According to PBE, Pd2 Rh1 in C2/m has a volume of 14.9 Å³ per atom.

At the PBE+D3(BJ) level, the v_{O}^{×} defect (site 2 of 2) in LAO in Imma (40-atom simulation cell, with respect to the elemental phases) (remark: doubtful: it includes the strain energy of another functional's geometry) shows a defect formation energy of 6.36 eV.

Measurements on undoped MgSe (zincblende, F-43m) find a band gap of 4.0 eV. According to PBEsol, the I_{Se} defect in zinc-blende magnesium selenide (1-in-16 replacement) has a computed widest gap near the Fermi level of 2.384 eV and a computed gap between filled and empty levels of 0.000 eV.

At the r2SCAN level, a C3 Hf2 Ti1(10-10) slab in P-3m1 (t_film = 5.5 Å) shows a surface energy of 4.02 J/m².